Simulation summary

[r2SCAN meta-GGA] Tm5In3 (space group P63/mcm, no. 193): resistivity times mean free path along worst axis = 31.1 ×10⁻¹⁶ Ω m²
[r2SCAN meta-GGA] Pd6SnTe (space group P4/mmm): resistivity times mean free path along worst axis = 20.5 ×10⁻¹⁶ Ω m²
[r2SCAN meta-GGA] VNi5Rh6 (space group Immm, no. 71): resistivity times mean free path along worst axis = 9.90 ×10⁻¹⁶ Ω m², spin polarisation of current = -3 %
[r2SCAN meta-GGA] Ti2Ga (space group P63/mmc, no. 194): resistivity times mean free path along worst axis = 33.8 ×10⁻¹⁶ Ω m², spin polarisation of current = -10 %
[r²SCAN+rVV10] SrAuBi3 (space group Pmn21, no. 31): resistivity times mean free path along worst axis = 33.7 ×10⁻¹⁶ Ω m²
[r2SCAN meta-GGA] tricopper silicide (Cu3Si) (space group Cmmm, no. 65): resistivity times mean free path along worst axis = 9.61 ×10⁻¹⁶ Ω m²
[r2SCAN meta-GGA] La4Ru2Au (space group Cc, no. 9): resistivity times mean free path along worst axis = 48.0 ×10⁻¹⁶ Ω m²
[r2SCAN meta-GGA] TiPd9Sb2 (space group P4/mmm, no. 123): resistivity times mean free path along worst axis = 28.2 ×10⁻¹⁶ Ω m²
[r2SCAN meta-GGA] Y5ScAl4 (space group P4/mmm, no. 123): resistivity times mean free path along worst axis = 68.1 ×10⁻¹⁶ Ω m², spin polarisation of current = 29 %
[r2SCAN meta-GGA] Hf2IrZn (space group P4/mmm, no. 123): resistivity times mean free path along worst axis = 19.0 ×10⁻¹⁶ Ω m²
[r2SCAN meta-GGA] Zr6MoRu5 (space group Cmmm, no. 65): resistivity times mean free path along worst axis = 15.3 ×10⁻¹⁶ Ω m²
[r2SCAN meta-GGA] Cr2MnC2 (space group Cmcm): resistivity times mean free path along worst axis = 28.6 ×10⁻¹⁶ Ω m²
[r2SCAN meta-GGA] YSc4S5 (space group Immm, no. 71): resistivity times mean free path along worst axis = 10.8 ×10⁻¹⁶ Ω m²
[r2SCAN meta-GGA] Ti6GeC3 (space group P21/m, no. 11): resistivity times mean free path along worst axis = 42.4 ×10⁻¹⁶ Ω m²
[r2SCAN meta-GGA] Sc2TaMn5B2 (space group P4/mbm, no. 127): resistivity times mean free path along worst axis = 45.5 ×10⁻¹⁶ Ω m², spin polarisation of current = 39 %
[r2SCAN meta-GGA] Sr4CdTl3 (space group I4/mmm, no. 139): resistivity times mean free path along worst axis = 18.6 ×10⁻¹⁶ Ω m²